Calculated properties

r2SCAN gives an In atom (neighbours O at 2.08, 2.12, 2.12, 2.16 and 2.28 Å; nearest metal In at 3.15 Å; 4.24 Å from the defect) at an O vacancy (charge +1; the missing O was bonded to 2 Ga and 1 Zn; nearest metals Ga at 1.8 Å, Ga at 1.8 Å, Zn at 2.2 Å, Ga at 3.2 Å and In at 3.4 Å) in InGaZnO4 (amorphous, low density, 5.24 g/cm³) (remark: a learned potential made the glass; this form is never the stable one in HSE06) a s contribution to the local spin moment in the PAW sphere of 0.003 electrons, an on-site p spin magnetisation within the PAW radius of 0.003 electrons and a n_d↑ − n_d↓ in the atom's PAW sphere of 0.001 electrons.
HISS + transition-state theory with r²SCAN prefactors gives O-vacancy defect in amorphous Ga2O3 (180-atom supercell, sample 3) (remark: a learned potential made the glass; not checked against measurements) a base-10 logarithm of the defect diffusivity in cm²/s at 100 °C in the +2 charge state of -25.7, a base-10 logarithm of the defect diffusivity in cm²/s at 200 °C in the +2 charge state of -20.7, a base-10 logarithm of the defect diffusivity in cm²/s at 300 °C in the +2 charge state of -17.4 and a base-10 logarithm of the defect diffusivity in cm²/s at 400 °C in the +2 charge state of -15.1.
rev-vdW-DF2 gives cyclo[CH2CH2CH2CH2CH2] on Ni-terminated δ-Ni2Si(100) (axes b < a < c) (remark: this method missed its lab check on binding energies) an adsorption free energy in the harmonic approximation at 200 °C and 10 Pa of 0.47 eV, an adsorption free energy in the harmonic approximation at 300 °C and 10 Pa of 0.71 eV and an adsorption free energy in the harmonic approximation at 400 °C and 10 Pa of 0.94 eV.
TASK on r²SCAN geometries predicts that heavily germanium-doped 4H-SiC (P6_3mc) with 0.781% silicon-site substitution (3.8×10²⁰ cm⁻³) (periodically repeated neutral dopants, h site coordinated by 4 C, r2SCAN lattice constants of the pristine host, site symmetry 3m, no SOC) (remark: not checked against measurements; another form is close in energy, and other methods may prefer it) has a conduction electron group velocity as a fraction of the undoped band's at the filling level for one electron per dopant atom, corrected for folding by the dopant superlattice of 0.99, a Bloch character of the unfolded conduction band at the filling level for one electron per dopant atom of 100 %, a proportion of conduction-band wavefunction weight on Ge sites at E_F assuming one electron per dopant of 0.4 % and a percentage contribution of the replaced atom to the undoped conduction band, at the level it would fill to if each dopant gave one electron of 0.6 %.
ωB97M-V//r²SCAN+rVV10 predicts that the reaction Sn* + 4 Hhfac(g) → Sn vacancy holding 4 H + Sn(hfac)4(g) at a top Sn atom (originally bonded to 5 O) on bare rutile SnO2(110) (1.29 nm² cell) (remark: r2SCAN+rVV10 missed its lab check on which materials etch; sensitive to the slab's thickness) has an overall reaction energy per removed atom of -2.00 eV.
r²SCAN ΔSCF on r²SCAN+rVV10 geometries predicts that a C atom (in C4H8O; bonded to 3 H and C) of reacted butanal (turned into C4H9O2 (with OH from the slab, on Ti)) on TiN(111), with a full layer of O in the places of the next N, and H on one O in three (coverage 1.08 per nm²) (remark: not checked against measurements; an idealized termination; other products may be lower) has an initial-state part of the C 1s shift (relative to C bonded to 3 H and C in gaseous butanal, after adding the adsorbate-free surface's work function) of -0.56 eV.
r²SCAN+rVV10 predicts that one H2 molecule in amorphous hydrogenated silicon nitride (SiN:H) with 20 atomic percent hydrogen (simulation cell Si44N62H26) (at rest in the lowest-energy site of one cell, centered 2.37 Å from the nearest atom of the pristine glass, shortest H–H contact 2.38 Å) (remark: the glass is a bond-switching model) has a guest harm. vib. freq. (highest, glass fixed) of 4300 cm-1, an ω_harm of the guest (2nd highest mode, fixed host) of 380 cm-1, a harmonic wavenumber ν̃ of the 3rd highest guest mode in a rigid glass matrix of 260 cm-1 and a 4th highest harmonic frequency of the guest (host atoms fixed) of 170 cm-1.
transition-state theory on rev-vdW-DF2//r²SCAN+rVV10 gives the reaction SiH3* + H* → SiH2* + H2(g) (elimination from an adsorbed fragment; the group's H leaves with the other site's H) at the two atoms of one dimer (Ge-SiH3 and Ge-H) on otherwise H-terminated Si(001)-(2×1) (A = 2.36 nm² per surface cell) (remark: not checked against measurements; a spin crossing wasn't calculated) a log₁₀ of the first-order rate constant for barrier crossing at 400 °C, in s⁻¹ of -1.9, a log₁₀ of the first-order rate constant for barrier crossing at 600 °C, in s⁻¹ of 1.9, a log₁₀ of the first-order rate constant for barrier crossing at 800 °C, in s⁻¹ of 4.3 and a log₁₀ of the first-order rate constant for barrier crossing at 1000 °C, in s⁻¹ of 5.9.
RPBE predicts that an N dangling bond bonded to two Si and one Al, close to the interface of Si3N4 on polar Al0.25Ga0.75N faces (1.2 Å into the amorphous Si3N4 from interface 1, the metal face, (0001), of Al0.25Ga0.75N against Si3N4, total charge 0, reaction: N-H + H′2 → N-H′ + HH′) (remark: one path at one site in one model; an end point may not be fully relaxed; not checked against measurements) has an E_rel of the initial state (ref. charge-neutral passivated site alone and free H2) of 1.54 eV.
r²SCAN+rVV10 predicts that the reaction HfCp(NMe2)3 → C11H22HfN3* + H* (by C-H scission; HfCp(NMe2)3 = (cyclopentadienyl)tris(dimethylamido)hafnium) at a full inhibitor layer of pyridine (bound by pyridine → C5H4N* + ½ H2; 4.7 per nm²), less one molecule per cell, on clean tungsten (110) surface (A = 1.48 nm² per cell) (remark: the inhibitors move aside, over an unknown barrier) has a transition-state Bader charge of the reacting W atom of 0.32 e, a transition-state Bader charge of the reacting C atom of 0.51 e and a transition-state Bader charge of the reacting H atom of -0.26 e.
RPBE predicts that S at the Σ9 (114)[1-10] symmetric tilt grain boundary in fcc Cu (one solute atom per 1.08 nm²) (remark: only its sign in r2SCAN was checked against measurements) has a change in Griffith work of interfacial separation per solute atom (Rice-Wang, negative if embrittling), solute at the energetically preferred site on either fracture surface of -1.80 eV.
RPBE//rev-vdW-DF2 gives SiI2OCH3 adsorbed on Si-terminated HfSi(210) (axes b < c < a) (remark: the same calculation in rev-vdW-DF2 missed its lab check) a formation energy with gas-phase CH4, H2O, SiH4, HI and H2 molecules as reference of -1.77 eV.
rev-vdW-DF2//r²SCAN+rVV10 predicts that the etch step (*N)2(*NH)SiF + H2O(g) → (*N)(*NH)SiF(OH) + *NH (H2O breaking the Si-N back bond (to *N)) on β-Si3N4(0001) with 6.0 OH and 6.0 NH per nm² (1.50 nm² cell) (remark: r2SCAN+rVV10 missed its lab check on barriers; a higher saddle may lie on the way; the saddle covers only a later part of the step; the saddle covers only part of the step; the saddle may be that of another motion; the surface is metastable, as it has a lower form) has a reverse activation barrier of 0.66 eV.
ωB97M-V//ωB97X-D3(BJ) predicts that the gas-phase ion-pair formation e⁻ + SnH3(tBu) → SnH2(tBu)⁺ + H⁻ + e⁻ (remark: not checked against measurements) has a minimum energy thermochemically required for the reaction at 0 K of 9.27 eV.
scalar-relativistic Hartree-Fock predicts that an isolated pair of neutral Tc and I atoms (lowest electronic state found, relative to the separate atoms) (remark: not checked against measurements) has a potential energy of interaction with the atoms 2.4 Å apart of -1.590 eV.
PBEsol + Landauer transport predicts that O interstitial at the asymmetric 64° (8 -9 1 12)/(3 2 -5 -18) grain boundary in hcp Ru (ML-potential energy ranking 30 of 159 (1 = lowest energy), solute loading 0.8 atoms per nm²) (remark: the same calculation in r2SCAN missed its lab check on pure metals' clean boundaries) has a Δγ_GB (specific resistance change from the clean GB) of 0.026 fΩ m², an AR of 0.718 fΩ m², a mean reflection coefficient for electrons arriving from the (8 -9 1 12) grain of 54.3 %, a mean reflection coefficient for electrons arriving from the (3 2 -5 -18) grain of 56.1 % and an areal Landauer conductance of 0.7693 ×10¹⁵ S/m².
r2SCAN predicts that sulfur impurity at the CSL Σ3 (112)[1-10] symmetric tilt boundary in face-centred cubic rhodium (one impurity atom per 0.71 nm²) (remark: only its sign was checked against measurements) has a change in Griffith work of interfacial separation per solute atom (Rice-Wang, negative if embrittling), solute at the energetically preferred site on either fracture surface of -2.48 eV and an areal change in separation energy caused by the solute, for the most favorable site on either fracture surface of -0.56 J m⁻².
ωB97M-V//ωB97X-D3(BJ) gives the gas-phase dissociative ionization e⁻ + ZnEt2(AsH3) → ZnEt(AsH3)⁺ + C2H5 + 2 e⁻ (remark: not checked against measurements) a minimum energy thermochemically required for the reaction at 0 K of 8.26 eV.
ωB97M-V//ωB97X-D3(BJ) predicts that the gas-phase ligand exchange Pt(acac)2 + AlH(CH3)2 → PtH(acac) + Al(acac)(CH3)2 (acac: acetylacetonate) (remark: not checked against measurements) has an activation enthalpy ΔH‡ at 298 K for the singlet pathway from isolated reactants of -22.9 kJ/mol.
ωB97M-V//PBE0-D3(BJ) predicts that the gas-phase reaction Mo(EtCp)(CO)2(NO) + H2 → MoH(CO)2(NO) + EtCpH (remark: not checked against measurements) has a ΔH_rxn at 298 K of 308.6 kJ/mol, a free energy change ΔG for the reaction at 298 K, 1 bar of 285 kJ/mol, a free energy change ΔG for the reaction at 500 K, 1 bar of 268 kJ/mol and a free energy change ΔG for the reaction at 700 K, 1 bar of 252 kJ/mol.
DLPNO-CCSD(T)/CBS//B3LYP-D4 plus ωB97M-V/SMD solvation predicts that the reaction H3PO4 + Si(OH)3(OS(O)2(OH)) → Si(OH)3(OP(O)(OH)2) + H2SO4 in aqueous solution (solutes in molecular (undissociated) form, 1 M in pure water, implicit solvation only) (remark: checked against only a few measurements) has a Δ_rG(25 °C) of -7.3 kJ/mol.
r²SCAN+rVV10 predicts that Pca2₁ ZrO2 with 6.25% Ga on cation sites and 3.12% F on anion sites (zero pressure, single Zr30Ga2O62F2 SQS realization, uniform (no nucleation or domain walls) switching via Pbcm with through-plane O displacement past the cations) has a mean anion displacement between the two polarization states, relative to the cations of 0.763 Å and a path-averaged dynamical charge of the anion of -1.96 e.
r²SCAN-D4//ωB97X-D3(BJ) gives the gas-phase dissociative ionization e⁻ + Nb(NEt2) → Nb + NEt2⁺ (rearranged) + 2 e⁻ (remark: not checked against measurements) a minimum energy thermochemically required for the reaction at 0 K of 8.55 eV.
scalar-relativistic PBE0 gives an isolated pair of neutral V and Kr atoms (lowest electronic state found, relative to the separate atoms) (remark: not checked against measurements) a potential energy of interaction with the atoms 1.2 Å apart of 56.22 eV, a potential energy of interaction with the atoms 1.3 Å apart of 38.06 eV, a potential energy of interaction with the atoms 1.4 Å apart of 26.03 eV, a potential energy of interaction with the atoms 1.5 Å apart of 17.83 eV, a potential energy of interaction with the atoms 1.6 Å apart of 12.10 eV and a potential energy of interaction with the atoms 1.8 Å apart of 5.462 eV.